Computed values

* reaction Ru(chd)(CO)3* → Ru(CO)3* + chd* on Al-terminated RuAl(100) precovered with 6.2 CH3 per nm², 1.61 nm² cell, chd: 1,3-cyclohexadiene: rev-vdW-DF2 (remark: this method missed its lab check on clean surfaces' barriers; the clean surface's value is doubtful; DFT didn't follow the whole path; it binds differently on the clean surface) transition-state energy relative to that on the clean surface, both referenced to the gas phase 0.77 eV
* reaction N2H4* → 2 NH2* on Ru(10-15) precovered with 1.2 dmpd per nm², 1.69 nm² cell, dmpd: 2,4-dimethylpentadienyl: rev-vdW-DF2 (remark: this method missed its lab check on clean surfaces' barriers; the clean surface's cell may differ in width) transition-state energy relative to that on the clean surface, both referenced to the gas phase 0.49 eV
* the reaction SiH2Cl2* → SiH2Cl* + Cl* on Si-terminated tetragonal WSi2(112) precovered with 12.9 O per nm², 1.24 nm² cell: rev-vdW-DF2 (remark: this method missed its lab check on clean surfaces' barriers; the barrier may be too high, as the path starts above the reactants' lowest state; the surface itself rearranges; the layer rearranges into a higher form than its reference, and a lower one may exist; may include a further rebuilding of the surface; it binds differently on the clean surface) transition-state energy relative to that on the clean surface, both referenced to the gas phase 2.00 eV
* reaction Cu(P(CH3)3)(acac)* → Cu(acac)* + P(CH3)3* on Al-terminated θ-CuAl2(001) precovered with 5.5 C2H5 per nm², 1.83 nm² cell, acac: acetylacetonate: r2SCAN+rVV10//rev-vdW-DF2 (remark: the same calculation in rev-vdW-DF2 missed its lab check on clean surfaces' barriers; the surface itself rearranges; the layer rearranges into a higher form than its reference, and a lower one may exist; a lower path, on which other bonds change too, may exist; it binds differently on the clean surface; the clean surface's value is doubtful) transition-state energy relative to that on the clean surface, both referenced to the gas phase 2.43 eV
* reaction Rh(EtCp)(cod)* + O* → Rh(cyclo[CH2CH2CHCHCH2CHCHCH])(EtCp)* + OH* on Rh(211) precovered with 7.9 O per nm², 1.78 nm² cell, cod: 1,5-cyclooctadiene: RPBE//rev-vdW-DF2 (remark: the layer rearranges into a higher form than its reference, and a lower one may exist; it binds differently on the clean surface; the clean surface's cell may differ in width) transition-state energy relative to that on the clean surface, both referenced to the gas phase 2.68 eV
* elementary step H2* → 2H* on Ir(211) with a F precoverage of 14.6 × 10¹⁴ atoms/cm², slab area 1.09 × 10⁻¹⁴ cm² per cell: r2SCAN+rVV10//rev-vdW-DF2 (remark: the same calculation in rev-vdW-DF2 missed its lab check on clean surfaces' barriers; the layer has a lower arrangement that the search missed; the layer rearranges into a higher form than its reference, and a lower one may exist; getting through the layer probably has a higher barrier; the clean surface's value is doubtful; it binds differently on the clean surface; the top lies below the separated reactants or products) transition-state energy relative to that on the clean surface, both referenced to the gas phase -0.18 eV
* the reaction SiH2I2* → SiHI2* + H* on Co/Si-terminated CoSi(100) precovered with 13.7 Si per nm², 1.17 nm² cell: r2SCAN+rVV10//rev-vdW-DF2 (remark: the same calculation in rev-vdW-DF2 missed its lab check on clean surfaces' barriers; the slab's lower magnetic state isn't used; it binds differently on the clean surface; the clean surface's value is doubtful) transition-state energy relative to that on the clean surface, both referenced to the gas phase 1.77 eV
* decomposition of surface-bound TaCl5 to surface-bound TaCl4 and Cl on Al-terminated Al3Ta(110) bearing an Cl precoverage of 7.2 per nm², slab area 1.4 × 10⁻¹⁴ cm² per cell: optB88-vdW//rev-vdW-DF2 (remark: the same calculation in rev-vdW-DF2 missed its lab check on clean surfaces' barriers; the barrier may be far too high, as the path may not begin at the reactant's lowest pose; the surface itself rearranges; counts from the reactant's rearranged layer; may include a further rebuilding of the surface; DFT didn't follow the whole path; it binds differently on the clean surface) transition-state energy relative to that on the clean surface, both referenced to the gas phase 2.44 eV
* MoO2Br2* dissociation into MoO2Br* and Br* on Si-terminated Mo3Si(110) with 17.7 preadsorbed Mo atoms per nm², slab area 1.35 × 10⁻¹⁴ cm² per cell: RPBE//rev-vdW-DF2 (remark: the clean surface's value is doubtful) transition-state energy relative to that on the clean surface, both referenced to the gas phase -4.64 eV
* Co(CO)3(NO)* → Co(CO)3* + NO* step on Si-terminated CoSi2(111) already holding 5.4 CH3* per nm², slab area 1.12 × 10⁻¹⁴ cm² per cell: optB88-vdW//rev-vdW-DF2 (remark: the same calculation in rev-vdW-DF2 missed its lab check on clean surfaces' barriers; the surface itself rearranges; the clean surface's value is doubtful; it binds differently on the clean surface) transition-state energy relative to that on the clean surface, both referenced to the gas phase -0.69 eV
* the reaction Mo(CH2CHCH2)Cp(CO)2* → Mo(CH2CHCH2)Cp(CO)* + CO* on Mo(321) precovered with 6.6 CO per nm², 1.67 nm² cell: rev-vdW-DF2 (remark: this method missed its lab check on clean surfaces' barriers; the saddle has no imaginary mode on a rigid slab; the clean surface was searched harder than the layer; the saddle is mainly another motion than the bond's breaking) transition-state energy relative to that on the clean surface, both referenced to the gas phase 1.70 eV
* reaction Ni(CH2CHCH2)(Cp)* → Ni(CH2CHCH)(Cp)* + H* on Ni-terminated δ-Ni2Si(100) (axes b < a < c) precovered with 2.9 N(CH3)2 per nm², slab area 1.05 × 10⁻¹⁴ cm² per cell: r2SCAN+rVV10//rev-vdW-DF2 (remark: the same calculation in rev-vdW-DF2 missed its lab check on clean surfaces' barriers; the surface itself rearranges; the layer rearranges into a higher form than its reference, and a lower one may exist; it binds differently on the clean surface) transition-state energy relative to that on the clean surface, both referenced to the gas phase 2.26 eV
* reaction Pt(CH3)2(CO)2* → Pt(CH3)(CO)2* + CH3* on Si-terminated PtSi(011) (axes b < a < c) precovered with 17.7 Pt per nm², slab area 1.58 × 10⁻¹⁴ cm² per cell: rev-vdW-DF2 (remark: this method missed its lab check on clean surfaces' barriers; the clean surface's value is doubtful) transition-state energy relative to that on the clean surface, both referenced to the gas phase -0.94 eV
* the reaction Ni(iPr-amd)2* → Ni(iPr-amd)* + iPr-amd* on Al/Ni-terminated NiAl(110) precovered with 12.2 Al per nm², 1.64 nm² cell, iPr-amd: N,N'-diisopropylacetamidinate: RPBE//rev-vdW-DF2 (remark: the saddle has no imaginary mode on a rigid slab; the surface itself rearranges; the clean surface was searched harder than the layer; it binds differently on the clean surface) transition-state energy relative to that on the clean surface, both referenced to the gas phase -1.65 eV
* Ti(C6H6)2(ads) → Ti(C6H6)(ads) + C6H6(ads) on Si-terminated TiSi2(111) (C54 phase) precovered with 13.2×10¹⁴ H atoms/cm², slab area 1.82 × 10⁻¹⁴ cm² per cell: RPBE//rev-vdW-DF2 (remark: the layer has a lower arrangement that the search missed; the surface itself rearranges; counts from the reactant's rearranged layer; the search may have missed a lower arrangement of the layer; may include a further rebuilding of the surface; DFT didn't follow the whole path; the saddle is mainly another motion than the bond's breaking; it binds differently on the clean surface; the clean surface's value is doubtful) transition-state energy relative to that on the clean surface, both referenced to the gas phase 0.64 eV
* SiH4* dissociation into SiH3* and H* on Si-terminated TaSi2(10-12) with 19.6 preadsorbed F atoms per nm², slab area 1.53 × 10⁻¹⁴ cm² per cell: optB88-vdW//rev-vdW-DF2 (remark: the same calculation in rev-vdW-DF2 missed its lab check on clean surfaces' barriers; the layer has a lower arrangement that the search missed; the surface itself rearranges; may include a further rebuilding of the surface; only an estimate, as no saddle converged; a reactant or product has no intact minimum; it binds differently on the clean surface) transition-state energy relative to that on the clean surface, both referenced to the gas phase 2.75 eV